DFT results

rhombohedral strontium tin sulfide Sr3SnS4 (R3m) | DD-RSH-CAM with spin-orbit coupling | theoretical DD-RSH-CAM direct–fundamental gap difference E_g,dir − E_g: 0.02 eV
monoclinic cesium zirconium oxide Cs2Zr2O5 (C2/m) | r2SCAN+rVV10 | theoretical electronic band gap: 4.6 eV
Cs2AgAuCl6 (I4/mmm) | HSE | theoretical smallest direct band-gap energy E_g,dir: 1.84 eV | ρ: 4.09 g/cc | E_compound − E_competing phases: -5 meV/atom
trigonal rubidium lithium rhodium hydride Rb2LiRhH6 (P-3m1) | the Bethe-Salpeter equation (on r2SCAN's bands) | total oscillator strength of the first bright excitonic transition: 0.87 per nm³ | singlet–triplet energy gap ΔE_ST: 295.6 meV | lowest bright exciton oscillator strength for optimally polarised light: 1.3 per nm³ | Bethe-Salpeter binding energy E_b of the first singlet exciton: 2.164 eV | energy of the first bright exciton relative to the lowest singlet exciton: 1334 meV
monoclinic cesium tungsten telluride Cs2WTe4 (P2_1/m) | r2SCAN+rVV10 | net magnetic moment μ: 0.0 μ_B/atom
monoclinic sodium lithium gold telluride Na2LiAuTe2 (C2/c) | r2SCAN+rVV10 | net magnetic moment μ: 0.0 μ_B/atom
cubic Pm-Er-In compound PmErIn2 (Fm-3m) | GGA-PBEsol | thermal pressure coefficient at 300 K (PBEsol): 2.69 MPa/K | adiabatic compression heating coefficient at 300 K calculated with PBEsol: 8.1 K/GPa
hexagonal Ca-Zn compound CaZn3 (P6_3/mmc) | r2SCAN, from the Fermi surface | average plasma frequency: 5.68 eV